Calculated properties

hybrid DFT (HSE06) run on Sb2V (I4/mcm, no. 140), in the FeSb2 lattice finished: computed band-gap energy = 0.00 eV